Simulation summary

formula, symmetry, system, method, average transverse strain [%]
delta-Pd2Al3, P-3m1, +1% uniaxial strain along [1-100], r²SCAN, -0.271
Ge2Ni3Ti, #194, -1.6% uniaxial strain parallel to [0001], r²SCAN, 0.386
K2NiF4-type Ca2GeO4, I4/mmm, +1% uniaxial strain along [110], HSE, -0.213
GdPd2Si2, I4/mmm, -1.5% uniaxial strain along [001], GGA-PBEsol, 0.668
ThCr2Si2-type Co2P2Sm, -, +1.6% uniaxial strain parallel to [001], GGA-PBEsol, -0.395
rocksaline MgMoN2, -, +1% uniaxial strain parallel to [11-20], HSE, -0.193
Al3Co2Fe2Si, #123, -1% uniaxial strain parallel to [001], GGA-PBEsol, 0.292
CuFSSr, #129, -3.6% uniaxial strain parallel to [001], HSE, 1.107